formula & symmetry & theory & density of electronic states g(E) within roughly 0.4 eV on either side of the Fermi level [states/eV per atom] \\
\hline
Cu8AuPd5 & Amm2, no. 38 & r²SCAN & 0.374 \\